| formula | system | method | result |
|---|---|---|---|
| gaseous Fe(NO)2 | name: dinitrosyliron | ωB97X-D3(BJ) | center-to-ligand Fe-N separation 1.762 Å; θ(N–Fe–N) 180 ° |
| gaseous Fe(iPr-fmd)2 | iPr-fmd: N,N'-diisopropylformamidinato | PBE0-D3(BJ) | coordination bond length Fe-N, central atom to ligand 2.045 Å; intrinsic atomic orbital partial charge on the central iron 1.21 e; net atomic charge of the central iron atom by Bader partitioning 1.31 e |